Calculated properties

GaAs (gallium(III) arsenide), As monovacancy complexed with Cu replacing Ga, charge +1, atom: As with 1 Cu at 2.30 Å and 3 Ga at 2.41 to 2.44 Å, 2.3 Å from the defect | PBEsol ΔSCF on r2SCAN geometries (remark: such values missed their lab check; one k-point can split like atoms by about 0.3 eV) | As 3d binding energy shift with respect to the pristine bulk: -0.25 eV